| compound | symmetry | theory | average volume per atom [Å³ per atom] |
|---|---|---|---|
| chalcopyrite SnBeP2 | - | PBEsol | 19.5 |
| AlV2C MAX phase | - | PET-MAD-S 1.6 (machine-learned potential) | 11.8 |
| Zn2Cd2SSe3 | No. 160 | Stillinger-Weber (force field) | 24.3 |
| LuBi2O4F | No. 12 | PBEsol | 14.2 |